optB88-vdW//rev-vdW-DF2 gives scission of chemisorbed RuO3 into adsorbed RuO2 and adsorbed O on CsCl-type RuSi(110) with Ru/Si termination (remark: the same calculation in rev-vdW-DF2 missed its lab check; the surface itself rearranges; only an estimate, as no saddle converged; a reactant or product has no intact minimum) an apparent activation barrier, referenced to the gas-phase reactant of -4.35 eV.